Formula	Symmetry	Method	Bulk modulus B [GPa]
AlHf₄P	No. 124	DFT-PBEsol	137
SnNi₂Sb	No. 59	SevenNet-0 (machine-learned potential)	116